{"formula": "Mg2SiGeAs4", "sg": "#82", "xc": "DFT (r2SCAN)", "ρ_calc [g/cm^3]": 3.880, "mean distance to the closest neighbouring atom [Å]": 2.433, "cell parameter a [Å]": 5.939, "unit cell dimension c [Å]": 10.89, "As-site bond length averaged over the 4 nearest neighbours [Å]": 2.507}